First-principles data

[RPBE//rev-vdW-DF2] the reaction CH3OH* → CH3O* + H* on Ru(10-15) precovered with 2.2 tmm per nm², 1.35 nm² cell, tmm: trimethylenemethane (remark: the layer rearranges into a lower form than its reference; the layer has a lower arrangement that the search missed; counts from the reactant's rearranged layer; the top may be too high, as its layer is in a higher form than the reactant's; the search may have missed a lower arrangement of the layer): activation barrier from the adsorbed reactant = 0.32 eV, reverse activation barrier from the separately adsorbed products = 1.10 eV
[rev-vdW-DF2] reaction Hf(HCl)Cp2(NH)Cl* → HfCp2(NH)Cl* + HCl* on Hf/N-terminated HfN(100) (remark: this method missed its lab check; an adsorbate's ring lies on the surface, and has nearly left its metal; the barrier may be far too high, as the path may not begin at the reactant's lowest pose; a reactant or product has no intact minimum): activation barrier from the adsorbed reactant = 1.71 eV